Computed values

At the r2SCAN+rVV10 with HSE06 band edges level, Au(100)/SnO(001) (remark: this method failed a lab check: a barrier's change between two metals on one substrate) shows an n-type SBH of -0.23 eV and a p-type SBH of 0.47 eV.
At the r2SCAN with HSE06 band edges level, the Ge(001)/PdCoO2 interface (remark: this method failed its lab check) shows an n-type SBH of 0.48 eV and a p-type SBH of 0.17 eV.
According to r2SCAN+rVV10 with HSE06 band edges, Ni2Si(100)/t-HfO2(001) (remark: this method failed a lab check: a barrier's change between two metals on one substrate) has an n-type SBH of 1.44 eV and a p-type SBH of 4.86 eV.
At the r2SCAN+rVV10 with HSE06 band edges level, LiZn(100)/LiNbO2(0001) (remark: this method failed a lab check: a barrier's change between two metals on one substrate) shows an n-type SBH of 1.02 eV and a p-type SBH of 1.34 eV.
At the r2SCAN+rVV10 with HSE06 band edges level, NiAl(110) on a PbF2(111) (fluorite type) substrate shows an n-type SBH of 2.05 eV.
At the r2SCAN with HSE06 band edges level, the Cd2SeTe(110)/Pb interface (remark: this method failed a lab check: a barrier's change between two contacts on one III–V crystal; this method failed a lab check: a barrier's change between two nitrides or other such compounds on Si or Ge) shows an n-type SBH of 0.01 eV and a p-type SBH of 1.09 eV.
At the r2SCAN+rVV10 with HSE06 band edges level, Pt(111) on a BaWO4(101) (scheelite type) substrate shows an n-type SBH of 3.62 eV.
At the r2SCAN+rVV10 with HSE06 band edges level, ScS(100)/ZrSe2(0001) (remark: this method failed a lab check: a barrier's change between two metals on one substrate) shows an n-type SBH of 0.13 eV and a p-type SBH of 0.72 eV.